crystal & system & method & long-time d-shell moment in the paramagnet (maximum over sites) [Bohr magnetons] & largest instantaneous d-electron local moment [Bohr magnetons] \\
\hline
B2 W0.5Mo0.5 & point defect Ta_{W}, 1-in-16 replacement & PBEsol+DMFT & 0.014 & 1.715 \\